Calculated properties

AsMg2Na2Sb (Pmma), 1 + 1 superlattice; GGA-PBEsol; formation enthalpy: -0.56 eV per atom